With HSE06 hybrid DFT, we obtain for copper at the cadmium position (CuCd) in orthorhombic CdFr<sub>2</sub>Te<sub>2</sub> (space group Ibam, No. 72) (sublattice concentration 1/6) a lattice constant a of 8.073 Å, a lattice constant b of 15.71 Å, a lattice constant c of 7.529 Å, a mean distance from the doped site to its 4 nearest neighbours of 2.698 Å and a change in volume per atom of -1.222 %.

With r2SCAN meta-GGA, we obtain for magnesium at the yttrium position (MgY) in tetragonal BiY<sub>2</sub>O<sub>2</sub> (space group I4/mmm, No. 139) (sublattice concentration 1/10) a lattice constant a of 3.842 Å, a lattice constant c of 13.74 Å, a mean distance from the doped site to its 4 nearest neighbours of 2.015 Å and a change in volume per atom of 0.499 %.